| Compound | Space group | Method | Enthalpy of formation [eV per atom] |
|---|---|---|---|
| TiTaCuC | R3m | PBEsol | -0.38 |